Simulation summary

nickel monoaluminide (NiAl) (Pm-3m), vacancy-assisted Sn migration, begun from Sn on an Ni site and an Ni vacancy, lowest pair configuration with Sn relocated to an Al site | optB86b-vdW on r2SCAN geometries (remark: not checked against measurements; the host rearranges differently round the pair and the lone vacancy) | solute-vacancy binding energy (positive if they attract) 0.60 eV
unsupported monolayer graphene, one impact of a neutral 15 eV Ar atom, impacting along the normal, in-plane distances 1.10 Å and 1.11 Å from two uppermost C atoms, at 0 K | r2SCAN molecular dynamics (remark: not checked against measurements; one trajectory, not a mean) | number of the slab's bonds left broken 0.00
amorphous InGaZnO_x (In/Ga/Zn molar ratio 5/1/6), O atom (bonded to 3 In and 1 Zn; 2.93 Å from the defect) at an O vacancy holding two H (charge 0; as one H on metal and a hydroxyl; the missing O was bonded to 2 In and 1 Ga; nearest metals Ga at 1.9 Å, In at 2.3 Å, In at 2.5 Å, Zn at 3.2 Å and Zn at 3.8 Å) | r2SCAN meta-GGA (remark: such values missed their lab check; a learned potential made the glass; it may ionize in a larger cell) | quadrupole coupling C_Q of ¹⁷O 3.78 MHz | field-gradient asymmetry η 0.57
gaseous Cu(OH), name: hydroxocopper | binary-encounter-Bethe (BEB) theory on G0W0 levels//ωB97X-D3(BJ) (remark: not checked against measurements) | electron-impact ionization rate coefficient (Maxwellian electrons, kT = 2 eV) 2e-16 m³/s | electron-impact ionization rate coefficient (Maxwellian electrons, kT = 3 eV) 1.5e-15 m³/s | electron-impact ionization rate coefficient (Maxwellian electrons, kT = 5 eV) 8.6e-15 m³/s | electron-impact ionization rate coefficient (Maxwellian electrons, kT = 10 eV) 4.1e-14 m³/s
monoclinic zirconia, substitutional Tc impurity at the Zr site (Tc_{Zr}), overall spin moment 2 μB when the defect charge is -3, 1 μB when it is -4, metastable arrangement when it is -3 | HISS (remark: one charge is never the lowest (negative U); one vibration describes it poorly; such values missed their lab check) | Huang Rhys factor (charge -3, from the geometry of charge -4) 51 | effective phonon energy (charge -3, along the -3/-4 configuration coordinate) 27 meV | Huang Rhys factor (charge -4, from the geometry of charge -3) 24 | effective phonon energy (charge -4, along the -3/-4 configuration coordinate) 30 meV
hydroxylated monoclinic HfO2(-111) slab carrying 2.3 terminal OH groups, 2.3 bridging OH groups and 2.3 H2O molecules per square nanometer of surface, C atom (bonded to H and 2 C; one of 5 alike) of intact adsorbed aniline, surface coverage 0.76 nm⁻² | PBEsol ΔSCF on r2SCAN+rVV10 geometries (remark: its lab check passed, but had no case like this) | core-level C 1s binding energy (from the vacuum level of the adsorbate-free surface, calibrated to one measured line) 289.88 eV
layer of adsorbed COD on the Ir(100) slab, 1.86 nm² cell, cod: 1,5-cyclooctadiene | rev-vdW-DF2 (remark: not checked against measurements) | mean adsorption energy per adsorbate (negative if bound) (0.5 per nm²) -2.88 eV | mean adsorption energy per adsorbate (negative if bound) (1.1 per nm²) -2.83 eV | mean adsorption energy per adsorbate (negative if bound) (1.6 per nm²) -2.67 eV | mean adsorption energy per adsorbate (negative if bound) (2.7 per nm²) -2.19 eV | mean adsorption energy per adsorbate (negative if bound) (3.2 per nm²) -1.95 eV
zinc-blende gallium arsenide (F-43m), substitutional Ta impurity at the Ga site (Ta_{Ga}), charge +1, spin 1/2, about D2d symmetry, nucleus: As with 3 Ga at 2.48 to 2.50 Å and 1 Ta at 2.50 Å, 2.5 Å from the atom with the most spin, mean of 4 alike | PBEsol on HSE06 geometries | quadrupole coupling eQVzz/h of ⁷⁵As -77.5 MHz | net spin on the atom (in its Voronoi cell) 0.016 electrons
rock-salt CaO with 2 Ba for Ca in 16 formula units, one quasi-random cell, stress-free, space group Fmmm | HSE06 on r2SCAN+rVV10 geometries (remark: not checked against measurements) | computed band gap 4.77 eV
the gas-phase protolysis Rh(EtCp)(chd) + CH3OH → Rh(CH3O)(chd) + EtCpH, EtCpH: 1-ethylcyclopentadiene, chd: 1,3-cyclohexadiene | r2SCAN-D4//ωB97X-D3(BJ) (remark: the same calculation in ωB97M-V missed its lab check on transition metals' reaction enthalpies) | reaction enthalpy at 298 K 157.0 kJ/mol
Zn on Hf's site near the interface of amorphous HfO2 on amorphous In3GaZn2O8, 2.0 Å into the amorphous HfO2 from interface 1, at a site bonded to 8 O | HSE06 hybrid DFT (remark: one site in one model; a metastable level; includes a wider rearrangement of the stack; not converged with the cell's size; this method missed its lab check; includes rebonding) | vertical level above valence band of amorphous In3GaZn2O8 (charge -2 to -1) -0.26 eV | relaxation energy after the vertical transition (charge -2 to -1) 1.57 eV | mass-weighted displacement ΔQ between the charge states (-1/-2) 9.1 amu^½ Å
amorphous InGaZnO_x (In/Ga/Zn molar ratio 2/3/1), O atom (bonded to 1 In, 2 Ga and 1 Zn; 2.37 Å from the defect) at an O vacancy with one H 2.9 Å away (charge -1; as H on metal; the missing O was bonded to 2 In and 2 Ga; the metals nearest to the vacant site are Zn at 0.9 Å, In at 2.2 Å, In at 2.4 Å, Ga at 2.6 Å and Zn at 3.4 Å) | r2SCAN meta-GGA (remark: not checked against measurements; a learned potential made the glass; metals trap two of the electrons, and in HSE06 such forms are almost never as stable as charge +1; without the cell's charged background, about 0.2 eV higher per unit of positive charge; with the core hole its sign may differ) | initial-state O 1s binding-energy shift (relative to its element's mean in the defect-free film) 0.27 eV | initial-state O 1s binding-energy shift (relative to the same atom without the defect) 0.31 eV